Simulation summary

MgO, -2.4% biaxial strain in the (001) plane | PET-OMAD-S (machine-learned potential) | energy relative to the unstrained cell: 12.24 meV/atom | mean in-plane stress, positive in tension: -9.169 GPa
cubic AlP, -0.8% biaxial strain in the (110) plane | GGA-PBEsol | energy relative to the unstrained cell: 1.479 meV/atom | mean in-plane stress, positive in tension: -1.404 GPa